First-principles data

We ran r²SCAN on Nb2CTeS (space group No. 156) and found that its SC gap is 0.18 meV, its relative width of the superconducting gap distribution is 44 %, its London length λL is 130 nm, its SC coherence length (ξ) is 250 nm, its electronic specific heat coefficient γ including electron-phonon enhancement is 4.7 mJ/(K² mol of formula units) and its N(EF) for both spins is 0.27 per eV per atom.
We ran r²SCAN on YCuZrS4 (space group No. 74) (at 300 kelvin) and found that its third-order anharmonic force in classically sampled thermal configurations as a percent of the harmonic force is 19, its percent 4-phonon contribution to τ⁻¹ of heat-carrying phonons is 11 and its off-diagonal contribution to lattice thermal conductivity in percent is 8.